* La12PdAuIn4 (space group P-62m), -2.25% biaxial strain in (0001), no Poisson relaxation: PET-OMat-S (machine-learned potential) strain energy 8.991 meV atom⁻¹, mean in-plane stress σ_∥ (positive = tensile) -2.096 GPa
* VI3, freestanding sheet: DFT (PBEsol) valence band maximum below the vacuum level 5.22 eV
* Ti3HfC3 (space group Cmcm): hybrid DFT (HSE06) V/N 12.0 Å³ per atom
* Mg2Hg2S3Te (space group R3m): MACE-MPA-0+D3(BJ) (machine-learned potential) (remark: without LO-TO splitting) highest optical phonon frequency at Γ 341 cm-1
* RuCo3Ag (space group R3m): DFT (PBEsol) density of states within about 0.2 eV of the Fermi energy 1.177 states/eV per atom, near-E_F spin polarization -34.32 %, largest atomic spin magnetic moment 1.688 μB
* K2Al2S3Te (space group C2), on the lattice of Ag2Al2S3Te: N12-SX computed band gap 3.52 eV
* CI5NS2 (space group P-1): r²SCAN+D3(BJ) ΔE_f 0.01 eV/atom
* VSn2TaO8 (space group Immm): DFT (PBEsol) ΔE_f -2.16 eV/atom
* rutile RuO2, -0.5% equibiaxial strain in (110): WC density of states within about 0.2 eV of the Fermi energy 0.585 states/eV per atom
* C4H5NO4S (space group P-1), +2% equibiaxial strain in (100): HSE06+D3(BJ) computed band gap 4.85 eV
* CaPd2SiP (space group I4mm), uniaxially strained by -1% along [100]: DFT (PBEsol) density of states within about 0.2 eV of the Fermi energy 0.454 states/eV per atom, strain energy 0.732 meV atom⁻¹, uniaxial tensile stress (negative in compression) -1.346 GPa
* CdAl2O4 (space group P-42m), on the lattice of CdGa2O4: optB88-vdW computed band gap 1.92 eV
* CuAl2O4 spinel, uniaxially strained by +0.5% along [001]: CHGNet 0.3.0 (machine-learned potential) strain energy 0.066 meV atom⁻¹, uniaxial tensile stress (negative in compression) 0.402 GPa
* CoReAs2 (space group P63/mmc): hybrid DFT (HSE06) (remark: without LO-TO splitting) highest optical phonon frequency at Γ 284 cm-1
* Cu4InGaAl2S8 (space group Amm2), uniaxially strained by -1% along [100]: hybrid DFT (HSE06) computed band gap 2.00 eV
* UAuCu4 (space group F-43m), uniaxial ε_[001] = +2.4%, ε_⊥ = 0: DFT (PBEsol) (remark: not the ground state; doubtful: a reported test of magnetic order or of stability may not show what is said of it) largest atomic spin magnetic moment 1.436 μB